compound  space group  functional  remark  energy of formation [eV/atom]
Ti2Si2O7  C2/m  MACE-MPA-0 (machine-learned potential)  -  -2.92
NiCo3GeSi3  R3  DFT-LDA  doubtful: it includes the strain energy of another functional's geometry  -0.60
Hf2Ru3Ni  R-3m  PET-OMat-S (machine-learned potential)  -  -0.39
ordered RbI₀.₅Cl₀.₅  Amm2, no. 38  r2SCAN meta-GGA  -  -1.99
Sn3Se2Te  C2/c  r2SCAN meta-GGA  -  -0.35
CsNa2CuO2  I4/mmm  r2SCAN meta-GGA  -  -1.24
ordered Mg₁.₅Zn₀.₅Au  Cmmm, no. 65  DFT (PBEsol)  -  -0.44
α-tungsten diphosphide  -  r²SCAN+SOC  -  -0.36